Calculated properties

crystal & space group & functional & result \\
\hline
GaFe(112) surface & #53 & DFT (r2SCAN) & workfunction 4.53 eV \\
Zr6Ge2Si9P & #63 & DFT (r2SCAN) & crystallographic density Dx 5.27 g/cm³; energy above the convex hull of competing phases 35 meV/atom; atomisation energy per atom 5.54 eV/atom; D(EF) 0.18 per eV per atom \\